Within PBEsol ΔSCF on r²SCAN+rVV10 geometries, a surface Ti atom (bonded to 5 O and Cl; 2.7 Å below the adsorbate-free surface's top heavy atom) beside reacted F2 (split into 2 × F (on Ti)) on chlorinated rutile TiO2(110), with 2.6 terminal Cl and 2.6 bridging Cl per nm² (coverage 0.87 per nm²) (remark: its lab check passed, but had no case like this; the substrate's Ti line converged slowly; other products may be lower; less sure, as electrons probably drifted into a level that the hole pulls down; less sure for a transition metal in a compound) is found to have a core-level Ti 2p3/2 binding-energy shift (relative to the substrate's own line) of -0.19 eV.
A surface Ti atom (bonded to 5 N, and to Br of the adsorbate; level with the adsorbate-free surface's top heavy atom) beside adsorbed atomic Br on clean (100)-oriented TiN surface (adsorption density 0.86 nm⁻²) was studied in PBEsol ΔSCF on r²SCAN+rVV10 geometries (remark: its lab check passed, but had no case like this), where its core-level Ti 2p3/2 binding-energy shift (relative to the substrate's own line) equals 0.35 eV.